Si4GeC3 in #156 / DFT (PBE) / density 3.417 g/cm³ / mean distance to the nearest neighbour 1.959 Å / lattice constant a 3.050 Å / lattice constant c 13.33 Å / mean distance from C to its 4 nearest neighbours 1.881 Å / mean distance from Ge to its 4 nearest neighbours 2.917 Å
ordered AlP0.5As0.5 in #156, (11-20) face, film thickness 11.9 Å / r2SCAN meta-GGA / electron affinity 3.8 eV
Cd3SSe2 in #8, neutral cadmium vacancy (site 4 of 6), 36-atom simulation cell / r2SCAN meta-GGA / mean outward shift of the defect site's first shell of neighbours -0.142 Å / largest shift of a host atom 0.228 Å
In2GaSbAs2 in #156, neutral gallium vacancy (next to 1 As and 3 Sb), 48-site supercell, all Δμ = 0 relative to the elemental phases / PET-OMat-S (machine-learned potential) / defect formation energy 2.1 eV
1T-SnS2, two-dimensional (2D) nanosheet, N = 3 layers / PET-OMat-S+D3(BJ) (machine-learned potential) / cleavage energy 0.3 J/m2
In3GaSe4 in Pm, sheet, 2 layers / PBE+D3(BJ) (remark: doubtful) / ionization energy 5.7 eV
ordered GaAl0.5In0.5O3 in #8 / HSE06@PBE / computed band gap 4.1 eV
ScVSi4 in F222, (110) surface, 6.2 Å film / DFT (PBEsol) / work function 4.0 eV
LiC in #71, (010) face, film thickness 12.0 Å / PET-MAD-S 1.6 (machine-learned potential) / surface energy 1.0 J/m2
In2S3 in #167, (0001) face, film thickness 5.9 Å / DFT (PBEsol) / electron affinity 4.6 eV
LaCu2Si2 in #139, (100) face, film thickness 4.1 Å / DFT (PBEsol) / surface energy 1.6 J/m2
TiVMnFe in #99, (110) face, film thickness 6.1 Å / DFT (PBEsol) (remark: doubtful) / surface energy 3.1 J/m2
Cd8Zn3HgS2Se10 in P1 / r2SCAN meta-GGA / computed band gap 1.1 eV
CuIn5S4Se4 in #35 / DFT (PBE) / lattice constant a 8.068 Å / lattice constant b 8.306 Å / lattice constant c 11.48 Å
Sn4SiGe3O16 in Immm / r2SCAN+rVV10 / volume 10 Å³/atom
SnGeO2 in P4/nmm, neutral H interstitial, under -0.75% of biaxial strain in the (001) plane, 32-atom cell, from the pure elements / MACE-MPA-0 (machine-learned potential) (remark: doubtful: it includes the strain energy of another functional's geometry) / defect formation energy -0.3 eV
IrPtSi2 in #11, (001) face, film thickness 12.1 Å / r2SCAN+SOC (remark: doubtful: it includes the strain energy of another functional's geometry) / surface energy 2.1 J/m2
ordered HgTe0.5S0.5 in #115 / Stillinger-Weber (force field) / shear modulus (Hill average) 16.48 GPa / Young's modulus (Hill average) 44.65 GPa / energy of mixing from HgTe and HgS in the F-43m structure 22.96 meV/atom / Poisson's ratio (Hill average) 0.354 / longitudinal speed of sound in a polycrystal 3.022 km/s / transverse speed of sound in a polycrystal 1.435 km/s
TaWC2 in #12, (010) face, film thickness 4.7 Å / DFT (PBEsol) / work function 4.7 eV
A-type Lu2O3 in #164, (10-11) face, film thickness 8.1 Å / vdW-DF-C09 / surface energy 1.3 J/m2
β-Li3Sb, (110) face, film thickness 13.9 Å / TPSS (remark: doubtful: it includes the strain energy of another functional's geometry) / surface energy 0.6 J/m2
ZrSn3GeC3 in #160 / PET-MAD-S 1.6 (machine-learned potential) / volume 19 Å³/atom
Be4TeO7 in #216, neutral oxygen vacancy (4-fold site), 48-atom simulation cell / DFT (PBE) / computed widest gap near the Fermi level 2.305 eV / computed gap between filled and empty levels 0.314 eV
SnSi5 in P3m1, (11-20) surface, 7.9 Å film, hydrogen-capped / HSEsol / computed band gap 1.7 eV